| crystal | space group | system | theory | result |
|---|---|---|---|---|
| Cu2ZnSiSe2S2 | P1, no. 1 | - | r²SCAN, without spin-orbit coupling, at 300 K | density-of-states mass of the electrons 0.19 mₑ; density-of-states mass of the holes 1.51 mₑ |
| Ba3Ga4O9 | R-3m, no. 166 | - | r2SCAN | energy of formation -2.35 eV per atom |
| Sr3In3Al2 | Cmcm | - | r2SCAN | net moment 0.00 μB per atom |
| Ta3V7Si6 | Cm, no. 8 | - | r2SCAN | volume 13.8 Å³ per atom |
| Mn16O3SF24 | I-42m, no. 121 | - | r²SCAN+U | net moment 0.00 μB per atom |
| Ti3NbC2 | R-3m, no. 166 | - | r2SCAN | shear modulus 41 GPa; Young's modulus 114 GPa |
| YNi5Zn7 | Imm2 | (011) surface, no spin | r2SCAN | surface energy 1.56 J/m² |
| CrVO4-type aluminum orthophosphate | - | - | r²SCAN+rVV10 | net moment 0.00 μB per atom |